Simulation summary

compound; space group; case; functional; volumetric change [%]
trigonal SnPtS4; P-3m1, trigonal; at 0.5 GPa; r2SCAN+D3(BJ); -1.657
Cd2ZnSe3; I-4m2; at 3 GPa; DFT (r2SCAN); -4.673
tetragonal Ti3Fe2Zn; P4/mmm, tetragonal; at 5 GPa; DFT (r2SCAN); -2.712
tetragonal ordered In0.5Al0.5Sb; P-4m2, tetragonal; at 1 GPa; DFT (r2SCAN); -1.911
tetragonal Au2CuSbSe4; I-42m, tetragonal; at 0.5 GPa; DFT (r2SCAN); -0.786
trigonal CaMg2Sb2; P-3m1, trigonal; at 4 GPa; DFT-PBEsol; -7.689
Ta2CrIr; P4/mmm; at 8 GPa; DFT (r2SCAN); -2.897
tetragonal zirconium tetrachloride; I-42m, tetragonal; at 4 GPa; HSE06+D3; -26.85